Simulation summary

* Bi<sub>8</sub>In<sub>4</sub>Nb<sub>3</sub>TcO<sub>28</sub>(011) (#1): r2SCAN meta-GGA (remark: may be polar) E<sub>surf</sub> 0.67 J/m2
* Mg<sub>2</sub>Mn<sub>3</sub>O<sub>8</sub>(10-12) (#186): r2SCAN meta-GGA (remark: may be polar) E<sub>surf</sub> 1.43 J/m2
* Y<sub>2</sub>CuS(010) (#63): r2SCAN meta-GGA E<sub>surf</sub> 0.74 J/m2
* Sr<sub>3</sub>Ga<sub>2</sub>O<sub>6</sub>(3-1-21) (#148): r²SCAN+rVV10 (remark: may be polar) E<sub>surf</sub> 1.16 J/m2
* Mg<sub>4</sub>NiRh<sub>3</sub>(0001) (#166), without spin polarization: r2SCAN meta-GGA E<sub>surf</sub> 1.73 J/m2
* Cu<sub>2</sub>ZnSnTe<sub>2</sub>Se<sub>2</sub>(11-1) (#5): r²SCAN+rVV10 E<sub>surf</sub> 0.54 J/m2
* MnFeGa<sub>2</sub>(100) (#123): r2SCAN meta-GGA E<sub>surf</sub> 1.48 J/m2
* MgZn<sub>2</sub>Se<sub>2</sub>S(100) (#36): r²SCAN+rVV10 E<sub>surf</sub> 0.50 J/m2
* Ga16Ge7SiS8 (I-4), (100) surface: r2SCAN meta-GGA E<sub>surf</sub> 0.68 J/m2
* TlSc<sub>4</sub>Se<sub>3</sub>(01-18) (#166): r2SCAN meta-GGA E<sub>surf</sub> 0.61 J/m2
* TaNb<sub>2</sub>B<sub>4</sub>(110) (#71): DFT (PBEsol) E<sub>surf</sub> 3.18 J/m2
* ScAl<sub>2</sub>Si(112) (#123): r2SCAN meta-GGA E<sub>surf</sub> 0.97 J/m2
* GeSi<sub>7</sub>O<sub>16</sub>(10-11) (#152): r2SCAN meta-GGA (remark: may be polar) E<sub>surf</sub> 2.15 J/m2
* Sc<sub>3</sub>Ni<sub>2</sub>(211) (#127), without spin polarization: r2SCAN meta-GGA E<sub>surf</sub> 1.45 J/m2
* ZrTaOs(011) (#74): r2SCAN meta-GGA E<sub>surf</sub> 2.82 J/m2
* Ni2CrSe4 (Cm), (103) surface: r2SCAN meta-GGA E<sub>surf</sub> 0.48 J/m2
* YIn<sub>7</sub>Se<sub>20</sub>(010) (#8): r²SCAN+rVV10 E<sub>surf</sub> 0.54 J/m2
* Hf<sub>6</sub>InN(3-2-12) (#148): r2SCAN meta-GGA E<sub>surf</sub> 1.79 J/m2
* LiPdSb(10-13) (#194): r2SCAN meta-GGA E<sub>surf</sub> 0.57 J/m2
* Sc3Sn (P63/mmc), (10-11) surface: r2SCAN meta-GGA E<sub>surf</sub> 1.34 J/m2
* ZrV<sub>47</sub>N<sub>24</sub>(11-1) (#8): r2SCAN meta-GGA E<sub>surf</sub> 2.75 J/m2
* CaAlSiH(0001) (#156): r2SCAN meta-GGA E<sub>surf</sub> 0.78 J/m2
* Hf2Ni3Si4 (Cmce), (021) surface, no spin: r2SCAN meta-GGA E<sub>surf</sub> 2.02 J/m2
* La<sub>5</sub>RuSn<sub>2</sub>(210) (#55): r²SCAN+rVV10 (remark: perhaps lowered by a distortion) E<sub>surf</sub> 1.05 J/m2